Computed values

Q: What does hybrid DFT (HSE06) give for the Ba$_{\mathrm{Hf}}$–Ba$_{\mathrm{Hf}}$ center in monoclinic HfO$_{2}$ (No. 14) (charge -1, spin 1/2, about C1 symmetry, nucleus: Ba with 9 O at 2.35 to 3.32 Å, part of the defect, 2.57 Å from the atom with the most spin) (remark: this charge is never the stable one; the isotropic part lacks core polarization)?
A: The principal ¹³⁷Ba hyperfine value (smallest in size) is -9.31 MHz, the principal ¹³⁷Ba hyperfine value (middle in size) is -9.68 MHz and the principal ¹³⁷Ba hyperfine value (largest in size) is -10.0 MHz.